Computed values

Crystal, System, Theory, Remark, "Lowest removal energy found among the sites, with any ligands supplied by the surface [eV]"
initially bare a-HfO2 with 10.0 HCl adsorbed per nm², "removal of one surface atom as HfCl4(g), 1.20 nm² surface cell", rev-vdW-DF2//r²SCAN+rVV10, "not checked against measurements; a rebuilt layer, which a real surface needn't reach; an upper bound; one patch of a glass that a learned potential made", 1.81